Simulation summary

At the rev-vdW-DF2 level, the band of the antisymmetric deformation of SnH3 bonded to Ge (2 modes per cell) at the reacting site after the step SnH4(g) → SnH3* + H* (at the two atoms of one dimer (bare Ge and bare Ge)) on otherwise hydrogen-saturated 2×1 silicon (001) surface (2.4 nm² cell) (remark: not checked against measurements; the product may have lower forms) shows an infrared intensity (per cell, field normal to the surface) of 6.5 km/mol.
At the binary-encounter-Bethe (BEB) theory on Hartree-Fock orbitals with an ωB97M-V threshold level, gaseous SnCp2 (name: bis(cyclopentadienyl)tin) (remark: not checked against measurements) shows a total electron-impact ionization cross section at 50 eV of 25.5 Å², a total electron-impact ionization cross section at 70 eV of 26.4 Å², a total electron-impact ionization cross section at 100 eV of 25.2 Å², a total electron-impact ionization cross section at 200 eV of 19.5 Å², a total electron-impact ionization cross section at 500 eV of 11.2 Å² and a total electron-impact ionization cross section at 1000 eV of 6.77 Å².
At the DFT-r2SCAN level, substitutional Si on the W site in amorphous W2C (mean over sites) (remark: a learned potential made the glass) shows a Bader charge of Si of 0.53 e, a Bader volume of Si of 11.6 Å³, a magnetic moment of Si of 0.0 μB and a distance from Si to its nearest atom of 2.11 Å.
At the PBEsol on HSE06 geometries level, the B_{Si}-V_{Si} associate in zinc blende SiGe (an ordered alloy, charge -1, spin 1, about Cs symmetry, nucleus: Si with 4 Ge at 2.40 to 2.43 Å, 5.74 Å from the atom with the most spin, mean of 2 alike) shows a net spin on the atom (in its Voronoi cell) of 0.055 electrons.
According to r2SCAN on r2SCAN+rVV10 geometries, a slab model of the tetragonal Hf0.5Zr0.5O2 (100) surface (P42/nmc, free-standing, 8 cation layers) (indexed on a 3.6 × 3.6 × 5.2 Å cell, Hf and Zr in alternate planes, with 4 H2O taken up on each face per 37 Å² cell) (remark: not checked against measurements) has an energy relative to the bulk monoclinic (P21/c) phase and free H2O at 0 K of -37.8 meV per cation and an energy of the crystal that it was cut from relative to the bulk monoclinic (P21/c) phase of 113.7 meV per cation.
At the DFT-r2SCAN level, the 18 In atoms in amorphous mixed oxide of indium, gallium and zinc in the atomic proportions 1:1:2 (defect-free, quenched sample 4) (remark: not checked against measurements; a learned potential made the glass) shows a standard deviation over atoms of the initial-state In 1s shift of 0.27 eV, a lowest initial-state In 1s binding-energy shift (relative to their mean) of -0.56 eV and a highest initial-state In 1s binding-energy shift (relative to their mean) of 0.67 eV.
According to LAK on r2SCAN geometries, an O atom (bonded to 2 Ga and 2 Zn; 2.54 Å from the defect) at an O vacancy holding one H (charge +1; as H on metal; the missing O was bonded to 2 In, 1 Ga and 1 Zn; nearest metals In at 2.1 Å, Zn at 2.2 Å, Ga at 2.2 Å, In at 2.8 Å and Ga at 3.3 Å) in amorphous InGaZnO4 (cooled at 3 K/ps) (remark: such values missed their lab check; a learned potential made the glass; includes a lasting rearrangement of the glass) has a quadrupole coupling C_Q of ¹⁷O of 2.63 MHz.
At the r2SCAN+rVV10//rev-vdW-DF2 level, the reaction Sc(N(CH3)2)3(g) + 6 [AlH(CH3)2]2(g) → Al3Sc(s) + 9 Al(CH3)3(g) + 3 HCN(g) + 9 H2(g) (remark: this method missed its lab check, putting depositions too far uphill) shows an electronic reaction energy of 9.85 eV, a reaction free energy with each gas at 1 bar (200 °C) of -1.15 eV, a reaction free energy with each gas at 1 bar (300 °C) of -3.14 eV and a reaction free energy with each gas at 1 bar (400 °C) of -5.14 eV.
At the ωB97X-D3(BJ) level, gaseous Si(NH3) (name: amminesilicon) shows a zero-point energy of 1.039 eV, a lowest harmonic wavenumber of 374 cm-1 and a highest harmonic wavenumber of 3610 cm-1.
According to a collision-limit estimate on PBE0-D3(BJ), the gas-phase reaction Cu(hfac)2(NH3) → Cu(hfac)2 + NH3 (hfac: hexafluoroacetylacetonato) (remark: not checked against measurements) has a log10 of an upper bound on the high-pressure rate constant in s⁻¹ (200 °C) of 9.9, a log10 of an upper bound on the high-pressure rate constant in s⁻¹ (300 °C) of 11.0 and a log10 of an upper bound on the high-pressure rate constant in s⁻¹ (400 °C) of 11.8.
At the rev-vdW-DF2 with HSE06 band edges level, Al_{i} in gallium arsenide (with the pure elements as reservoirs) (remark: a lower state may be missing; the guest may have taken a host atom's site; not checked against measurements) shows a formation energy with Fermi level in mid gap of 1.96 eV and a most stable charge with Fermi level in mid gap of 1 e.
At the DFT-r2SCAN level, wz-Al0.75Sc0.25N with a cation-site Y concentration of 16.7% (stress-free, one quasi-random Al28Sc12Y8N48 cell) shows a longitudinal sound speed along c at open circuit of 8.05 km/s.